First-principles data

Compound  Case  Theory  Remark  ΔE(upright or heaped − flat-lying) [eV]
a 4-atom Mg cluster on α-cristobalite SiO2(101) with 2.4 OSiMe3 and 2.4 OH per nm²  unreacted with the surface  r²SCAN+rVV10  this method missed its lab check; the flat form isn't level  -0.69
Al_6 on single-layer MoTe₂  adsorption only, no surface reaction  r²SCAN+rVV10  this method missed its lab check  -0.79